Q: What does LDA give for HgHfCl6 (R-3)?
A: The volume is 23.0 Å³ per atom.

Q: What does revTPSS give for AcScTeO6 (#149)?
A: The volume is 14.9 Å³ per atom.